First-principles data

r2SCAN+rVV10 predicts that ScBr3 [#148] has a mean Bader basin volume (Sc) of 10.2 Å³ and a mean Bader basin volume (Br) of 36.4 Å³. r2SCAN+rVV10 gives Be2YCsCl8 [#148] a mean Bader basin volume (Cs) of 36.0 Å³, a mean Bader basin volume (Y) of 14.1 Å³, a mean Bader basin volume (Be) of 1.8 Å³ and a mean Bader basin volume (Cl) of 31.0 Å³. DFT (r2SCAN) gives Ba3RhB3O9 [#148] a mean Bader basin volume (Ba) of 22.9 Å³, a mean Bader basin volume (Rh) of 12.3 Å³, a mean Bader basin volume (B) of 1.5 Å³ and a mean Bader basin volume (O) of 14.0 Å³. DFT (r2SCAN) predicts that Ag2Mg3Sc3 [#47] has a mean Bader basin volume (Sc) of 14.5 Å³, a mean Bader basin volume (Mg) of 13.2 Å³ and a mean Bader basin volume (Ag) of 37.8 Å³. DFT (r2SCAN) predicts that CdP6N12H4 [#64] has a mean Bader basin volume (Cd) of 14.6 Å³, a mean Bader basin volume (P) of 3.4 Å³, a mean Bader basin volume (N) of 15.3 Å³ and a mean Bader basin volume (H) of 2.9 Å³. r2SCAN+rVV10 predicts that HfNbTe4 [C2/m] has a mean Bader basin volume (Hf) of 14.6 Å³, a mean Bader basin volume (Nb) of 15.9 Å³ and a mean Bader basin volume (Te) of 35.5 Å³. DFT (r2SCAN) gives Hf4NiIr [I422] a mean Bader basin volume (Hf) of 17.4 Å³, a mean Bader basin volume (Ni) of 17.9 Å³ and a mean Bader basin volume (Ir) of 25.1 Å³. DFT (r2SCAN) predicts that In2Ba8Ge [#12] has a mean Bader basin volume (Ba) of 38.8 Å³, a mean Bader basin volume (In) of 65.3 Å³ and a mean Bader basin volume (Ge) of 57.5 Å³. DFT (r2SCAN) gives Na3CaCO7P [#11] a mean Bader basin volume (Na) of 8.7 Å³, a mean Bader basin volume (Ca) of 11.8 Å³, a mean Bader basin volume (C) of 3.7 Å³, a mean Bader basin volume (P) of 2.8 Å³ and a mean Bader basin volume (O) of 16.9 Å³. DFT (r2SCAN) predicts that AlAg3Ca2 [#194] has a mean Bader basin volume (Ca) of 14.9 Å³, a mean Bader basin volume (Ag) of 26.3 Å³ and a mean Bader basin volume (Al) of 20.3 Å³. DFT (r2SCAN) gives In6PdCa2 [#164] a mean Bader basin volume (Ca) of 15.7 Å³, a mean Bader basin volume (Pd) of 24.1 Å³ and a mean Bader basin volume (In) of 28.0 Å³. r2SCAN+U predicts that double perovskite IrNiSr2O6 [#14] has a mean Bader basin volume (Sr) of 15.5 Å³, a mean Bader basin volume (Ni) of 8.3 Å³, a mean Bader basin volume (Ir) of 10.3 Å³ and a mean Bader basin volume (O) of 12.0 Å³. DFT (r2SCAN) predicts that Zn4AuSc [#191] has a mean Bader basin volume (Sc) of 11.1 Å³, a mean Bader basin volume (Au) of 22.6 Å³ and a mean Bader basin volume (Zn) of 15.3 Å³. r2SCAN+rVV10 predicts that C19H13BrO2 [P21] has a mean Bader basin volume (C) of 10.3 Å³, a mean Bader basin volume (H) of 6.5 Å³, a mean Bader basin volume (O) of 15.7 Å³ and a mean Bader basin volume (Br) of 36.2 Å³. r2SCAN+U gives Ba2TiO3F [P4/nmm] a mean Bader basin volume (Ba) of 23.6 Å³, a mean Bader basin volume (Ti) of 8.4 Å³, a mean Bader basin volume (O) of 13.9 Å³ and a mean Bader basin volume (F) of 15.9 Å³. DFT (r2SCAN) predicts that Mn2NbAl [Fm-3m] has a mean Bader basin volume (Mn) of 15.1 Å³, a mean Bader basin volume (Nb) of 16.8 Å³ and a mean Bader basin volume (Al) of 13.1 Å³.